HSE06 on r²SCAN+rVV10 geometries predicts that ZrO2:Gd,Ta (6.25 and 6.25 cat%, respectively) in the monoclinic P21/c phase (stress-free, one quasi-random Zr28Gd2Ta2O64 cell) (remark: not checked against measurements) has an E − E_Pca2_1 of -52.5 meV per formula unit. ωB97M-V/C-PCM//B3LYP-D4 gives HCl-mediated In–P bond scission in the InP model cluster InCl2(H2O)-PH2 in water (3 further explicit waters, etchant at 1 mol/L, its parts already together, a path on which the metal first binds the new group) (remark: this method missed its lab check; includes the metal's uptake of water; the metal may hold too few waters) a ΔGRC relative to isolated reactants (T = 25 °C) of 17.3 kJ/mol, a relative Gibbs energy of TS1 (In-Cl formation, 25 °C, separated reactants taken as zero) of 16.3 kJ/mol, a ΔG of the first intermediate (bond unbroken, new non-aqua ligand on the metal) vs. separated reactants at 25 °C of -21.0 kJ/mol, a G(TS2) − G(separated reactants) for H transfer at 25 °C of 24.3 kJ/mol, a second-intermediate free energy referenced to the free reactants (bond not yet broken, entering group other than water bonded to the metal, 25 °C) of -47.4 kJ/mol and a ΔG(separated reactants → In-P cleavage TS3) at 25 °C of -28.4 kJ/mol.